{"compound": "SiGe2", "space_group": "C2221", "method": "GFN1-xTB (tight binding)", "mean atomic volume [Å³/atom]": 21.6}
{"compound": "Ta8Zn", "system": "(110) film, approximately 14 Å thick, with Nb on the outermost Ta sites", "method": "HSE06", "density of states within about 0.2 eV of the Fermi energy [states/eV per atom]": 0.726}
{"compound": "Sn2PtSe6", "space_group": "R-3", "system": "sheet, layer count 2", "method": "rev-vdW-DF2", "energy of cleavage [J m⁻²]": 0.29}
{"compound": "Ru6CoCuAl8", "space_group": "P4/mmm", "system": "neutral cobalt antisite on the ruthenium site (site 3 of 4), 32-atom host supercell, chemical potentials taken from the elemental phases", "method": "HSE06", "remark": "doubtful: it includes the strain energy of another functional's geometry", "defect formation energy [eV]": 0.95}
{"compound": "MgTiF6", "space_group": "R-3", "system": "substitutional gold on the magnesium site, 1-in-4 replacement", "method": "PBEsol", "net spin magnetisation per cell [μB]": 1, "highest spin magnetic moment among all atomic sites [μB]": 0.636}
{"compound": "In3GaSe2S2", "space_group": "Cm", "method": "r²SCAN+D3(BJ)", "mean atomic volume [Å³/atom]": 24.7}
{"compound": "CrPtNi6", "space_group": "Fmmm", "method": "PBEsol", "density of states within about 0.4 eV of the Fermi energy [states/eV per atom]": 1.545, "spin polarization around the Fermi energy [%]": 26.69, "highest spin magnetic moment among all atomic sites [μB]": 1.415}
{"compound": "TlI3", "space_group": "Pnma", "system": "(001) facet, d_slab = 14.4 Å", "method": "HSE06", "ionization energy [eV]": 6.79}
{"compound": "Hf2Ti2BiSb", "space_group": "I4mm", "system": "(100) facet, d_slab = 5.9 Å", "method": "r2SCAN", "density of states within about 0.2 eV of the Fermi energy [states/eV per atom]": 1.255}
{"compound": "SrGa4O7", "space_group": "C2/c", "system": "substitutional phosphorus on the oxygen site (site 1 of 4), 1-in-14 replacement", "method": "DD-r²SCANH", "remark": "doubtful: a missing or small moment may come from starting with too little spin, or none", "calculated HOMO-LUMO energy gap ΔEHL [eV]": 0.000}
{"compound": "TiNb", "space_group": "Pm-3m", "system": "(110) facet, d_slab = 9.1 Å", "method": "r2SCAN", "WF [eV]": 4.63}
{"compound": "Sc6BiO12", "space_group": "R-3", "system": "neutral scandium monovacancy, 38-atom host supercell, chemical potentials taken from the elemental phases", "method": "PBEsol", "remark": "doubtful: this method may have relaxed the cell to another structure than the given one", "defect formation energy [eV]": 14.29}
{"compound": "Hf4RuZn3", "space_group": "P4/mmm", "system": "(110) facet, d_slab = 11.5 Å", "method": "SG4", "WF [eV]": 4.18}
{"compound": "Sn3Ge2Si2", "space_group": "P1", "method": "HSE06", "calculated HOMO-LUMO energy gap ΔEHL [eV]": 0.120}
{"compound": "Ta2CN", "space_group": "P-3m1", "system": "neutral tantalum monovacancy (next to 3 C and 3 N), 32-atom simulation cell", "method": "optB88-vdW", "density of states within about 0.4 eV of the Fermi energy [states/eV per atom]": 0.436}
{"compound": "TlNiGaF6", "space_group": "P312", "method": "r2SCAN", "average electron effective mass [mₑ]": 3.91}
{"compound": "LaLu5N6", "space_group": "C2/m", "method": "PBEsol", "B0 [GPa]": 171}
{"compound": "TlGaF6", "space_group": "R-3", "system": "substitutional zinc on the gallium site, 1-in-4 replacement", "method": "PBEsol", "energy of substitution [eV]": 4.15}
{"compound": "Y3Pt2Ni", "space_group": "P4/mmm", "system": "(101) facet, d_slab = 13.0 Å", "method": "PBEsol", "density of states within about 0.2 eV of the Fermi energy [states/eV per atom]": 0.708}
{"compound": "PtAuAg2", "space_group": "R-3m", "method": "MACE-MPA-0 (machine-learned potential)", "mean atomic volume [Å³/atom]": 17.1}
{"compound": "Hf2Ni4ZnAl", "space_group": "P-3m1", "system": "substitutional iron on the aluminum site, 1-in-4 replacement", "method": "PBEsol", "a [angstrom]": 4.028, "unit-cell edge length c [angstrom]": 7.898, "avg. dopant–NN distance (6 neighbors) [angstrom]": 2.389, "relative change in volume per atom [%]": -0.491}
{"compound": "CrPt5", "space_group": "P-62m", "method": "r²SCAN-L", "calculated band gap [eV]": 0.00}
{"compound": "LaIr2SnGe", "space_group": "Cmme", "method": "vdW-DF-cx", "density of states within about 0.4 eV of the Fermi energy [states/eV per atom]": 0.586}
{"compound": "La3Pt3Ni", "space_group": "Imm2", "method": "PBEsol", "mean atomic volume [Å³/atom]": 22.7}
{"compound": "Mg2Cd3STe4", "space_group": "Cm", "system": "substitutional antimony on the magnesium site, 1-in-6 replacement", "method": "LDA", "calculated HOMO-LUMO energy gap ΔEHL [eV]": 0.029}
{"compound": "MoAl", "space_group": "Fd-3m", "system": "(001) surface, 7.7 Å film", "method": "r2SCAN", "⟨dNN⟩ [angstrom]": 2.654, "slab thickness between the outermost nuclei [angstrom]": 6.276, "closest atom–atom distance [angstrom]": 2.627}
{"compound": "Cd3Hg2Se5", "space_group": "R3m", "system": "(11-20) facet, d_slab = 8.6 Å", "method": "HSE06", "⟨dNN⟩ [angstrom]": 2.600, "slab thickness between the outermost nuclei [angstrom]": 7.028, "closest atom–atom distance [angstrom]": 2.592}
{"compound": "ZnSiO3 ilmenite", "system": "substitutional gallium on the zinc site, 1-in-8 replacement", "method": "r2SCAN", "net spin magnetisation per cell [μB]": 1}
{"compound": "BaZn2Sb2", "space_group": "P-3m1", "system": "(11-20) surface, 6.8 Å film", "method": "PBEsol", "calculated band gap [eV]": 0.47}
{"compound": "LaAuZn2", "space_group": "Cmcm", "method": "MACE-MPA-0 (machine-learned potential)", "softest optical mode frequency at q = 0 (negative if unstable) [cm^-1]": 50.07}
{"compound": "La2Pd6B", "space_group": "R-3m", "system": "(0001) facet, d_slab = 20.5 Å", "method": "HSEsol", "remark": "doubtful: it includes the strain energy of another functional's geometry", "surface energy [J m⁻²]": 1.04}
{"compound": "zircon (ZrSiO4)", "system": "substitutional sodium on the silicon site, 1-in-6 replacement", "method": "LDA", "remark": "doubtful: it includes the strain energy of another functional's geometry", "energy of substitution [eV]": 11.67}